Calculated properties

solid Ti(C13H19)2 (C13H19 has SMILES C=C(C)[CH-]C1=CCC2CC1C2(C)C), molecular lattice, space group P212121, primitive-cell Z = 8 by PBE0-D4//rev-vdW-DF2 (remark: the same calculation in rev-vdW-DF2 missed its lab check on differences between like compounds) -> energy of sublimation in the static-lattice approximation 110.2 kJ mol⁻¹, heat of sublimation at 298 K (approximated as static energy − 2RT) 105.3 kJ mol⁻¹, D4 dispersion contribution to the static sublimation energy 136.9 kJ mol⁻¹
amorphous In-Zn-O with In:Zn = 1:2, 11 non-hydroxyl O atoms (those within 4 Å of the defect) at interstitial H (charge +1; as a hydroxyl; nearest metals Zn at 2.2 Å, Zn at 2.5 Å, In at 2.6 Å, In at 2.6 Å and In at 2.8 Å) by r²SCAN (remark: not checked against measurements; a learned potential made the glass; without the cell's charged background, about 0.2 eV higher per unit of positive charge) -> mean initial-state chemical shift in O 1s binding energy with respect to the same sites in the defect-free host 0.14 eV